Simulation summary

When a neutral Ge vacancy (V_Ge) in ordered Si0.5Ge0.5 (space group Pmma) (32-atom cell) is calculated with PBEsol, the average displacement of first-nearest-neighbor atoms away from the defect site is -0.355 Å and the greatest distance moved by any host atom is 0.475 Å.

When neutral antisite Cu on the Ni sublattice (Cu_Ni) in NiCuAl2 (space group P4/mmm) (32-atom cell) is calculated with PBE, the average displacement of first-nearest-neighbor atoms away from the defect site is 0.036 Å and the greatest distance moved by any host atom is 0.036 Å.